Computed values

Task: estimate the harmonic transition-state theory on optB88-vdW//rev-vdW-DF2 result for TaCl4* → TaCl3* + Cl* on the Al-terminated Al3Ta(110) surface (remark: the same calculation in rev-vdW-DF2 missed its lab check on barriers; the program warned about an electronic state).
Answer: log10 kf(200 °C) in s⁻¹ 7.6, log10 kf(300 °C) in s⁻¹ 8.6 and log10 kf(400 °C) in s⁻¹ 9.3

Q: What does harmonic transition-state theory on r2SCAN+rVV10//rev-vdW-DF2 give for the reaction Ru(EtCp)(dmpd)* → Ru(CH3C(CH)CHC(CH2)CH3)(EtCp)* + H* on Ru(0001) precovered with 0.6 (EtCp) per nm² (1.59 nm² cell, dmpd: 2,4-dimethylpentadienyl) (remark: the same calculation in rev-vdW-DF2 missed its lab check on clean surfaces' barriers; may be too fast, as any rise to the separated fragments isn't counted)?
A: The log10 kf(200 °C) in s⁻¹ is 11.9, the log10 kf(300 °C) in s⁻¹ is 12.0 and the log10 kf(400 °C) in s⁻¹ is 12.2.

Q: What does harmonic transition-state theory on r2SCAN+rVV10//rev-vdW-DF2 give for Rh(211): cyclo[CH(O)CHCH2CH2CHCH]* → cyclo[CH(O)CHCH2CHCHCH]* + H* (remark: the same calculation in rev-vdW-DF2 missed its lab check on barriers; the slab's lower magnetic state isn't used)?
A: The log10 kf(200 °C) in s⁻¹ is 12.0, the log10 kf(300 °C) in s⁻¹ is 12.1, the log10 kf(400 °C) in s⁻¹ is 12.2 and the log10 of the reverse rate constant in s⁻¹ at 300 °C, per site at unit coverages is 5.7.

Task: estimate the harmonic transition-state theory on rev-vdW-DF2 result for decomposition of adsorbed Al(CH3)Br to adsorbed AlBr and adsorbed CH3 on the Mo(110) surface (remark: this method missed its lab check on barriers; a bond is so stretched that an adsorbate may be little more than its pieces; the barrier may be far too high, as the path may not begin at the reactant's lowest pose; no saddle, as the path falls straight to the products).
Answer: log10 kf(200 °C) in s⁻¹ 3.8, log10 kf(300 °C) in s⁻¹ 5.2 and log10 kf(400 °C) in s⁻¹ 6.1

Task: estimate the harmonic transition-state theory on rev-vdW-DF2 result for MoNF_ads + H_ads → MoN_ads + HF_ads on Mo2N(001) (β phase, Mo/N-terminated) (remark: this method missed its lab check on barriers; the saddle is only one stage's, and another may be higher; DFT didn't follow the whole path).
Answer: base-10 logarithm of the per-site forward rate constant in s⁻¹ at 200 °C and unit coverages -10.8, base-10 logarithm of the per-site forward rate constant in s⁻¹ at 300 °C and unit coverages -6.5, base-10 logarithm of the per-site forward rate constant in s⁻¹ at 400 °C and unit coverages -3.6 and log10 of the reverse rate constant in s⁻¹ at 300 °C, per site at unit coverages 12.5

Task: estimate the harmonic transition-state theory on rev-vdW-DF2 result for the reaction AlHCl* → AlCl* + H* on Ir(111) (remark: this method missed its lab check on barriers; a bond is so stretched that an adsorbate may be little more than its pieces).
Answer: log10 kf(200 °C) in s⁻¹ 12.0, log10 kf(300 °C) in s⁻¹ 12.3 and log10 kf(400 °C) in s⁻¹ 12.4

Q: What does harmonic transition-state theory on RPBE//rev-vdW-DF2 give for the reaction CHOH(a) → COH(a) + H(a) on IrSi(011), Si termination, b < a < c axis convention?
A: The log10 kf(200 °C) in s⁻¹ is 2.3, the log10 kf(300 °C) in s⁻¹ is 4.2, the log10 kf(400 °C) in s⁻¹ is 5.6 and the log10 of the reverse rate constant in s⁻¹ at 300 °C, per site at unit coverages is 4.6.

Task: estimate the harmonic transition-state theory on rev-vdW-DF2 result for the RuSi(110) surface process RuCl2(CO)3* + SiH3* → RuCl(CO)3* + SiH3Cl* (CsCl-type crystal, terminated by Ru and Si atoms) (remark: this method missed its lab check on barriers; a lower path, on which other bonds change too, may exist; a much lower path may exist).
Answer: base-10 logarithm of the per-site forward rate constant in s⁻¹ at 200 °C and unit coverages -3.9, base-10 logarithm of the per-site forward rate constant in s⁻¹ at 300 °C and unit coverages -1.0, base-10 logarithm of the per-site forward rate constant in s⁻¹ at 400 °C and unit coverages 1.0 and log10 of the reverse rate constant in s⁻¹ at 300 °C, per site at unit coverages -5.3

Task: estimate the harmonic transition-state theory on rev-vdW-DF2 result for CH3NH2* dissociation to CH3NH* + H* over the hexagonal MoSi2(10-11) surface with Si termination (remark: this method missed its lab check on barriers).
Answer: log10 kf(200 °C) in s⁻¹ 5.1, log10 kf(300 °C) in s⁻¹ 6.5, log10 kf(400 °C) in s⁻¹ 7.5, log10 of the reverse rate constant in s⁻¹ at 300 °C, per site at unit coverages 1.1 and log10 of the reactive uptake coefficient per gas-surface collision at T = 300 °C -0.3

Q: What does harmonic transition-state theory on optB88-vdW//rev-vdW-DF2 give for the reaction CH3CH2CH2C* → CH3CH2CHC* + H* on Al/Sc-terminated Al3Sc(111) (remark: the same calculation in rev-vdW-DF2 missed its lab check on barriers)?
A: The log10 kf(200 °C) in s⁻¹ is 8.8, the log10 kf(300 °C) in s⁻¹ is 9.6, the log10 kf(400 °C) in s⁻¹ is 10.2 and the log10 of the reverse rate constant in s⁻¹ at 300 °C, per site at unit coverages is 5.7.

Task: estimate the harmonic transition-state theory on optB88-vdW//rev-vdW-DF2 result for the decomposition of adsorbed Ta(NH3)I3 to adsorbed Ta(NH2)I3 and adsorbed H on the nitrogen-terminated (10-11) face of ε-TaN (remark: the same calculation in rev-vdW-DF2 missed its lab check on barriers; further bonds break past the saddle).
Answer: log10 kf(200 °C) in s⁻¹ 7.3, log10 kf(300 °C) in s⁻¹ 8.3, log10 kf(400 °C) in s⁻¹ 8.9 and log10 of the reverse rate constant in s⁻¹ at 300 °C, per site at unit coverages -2.9

Task: estimate the harmonic transition-state theory on rev-vdW-DF2 result for the reaction Ni(CH2CHCH2)(Cp)* → Ni(cyclo[CCHCHCHCH])(CH2CHCH2)* + H* on Al/Ni-terminated NiAl(110) precovered with 3.2 I per nm² (slab cell with a surface area of 0.94 nm²) (remark: this method missed its lab check on clean surfaces' barriers).
Answer: log10 kf(200 °C) in s⁻¹ 4.1, log10 kf(300 °C) in s⁻¹ 5.5, log10 kf(400 °C) in s⁻¹ 6.5 and log10 of the reactive sticking coefficient at 300 °C, neglecting site blocking by the layer -5.8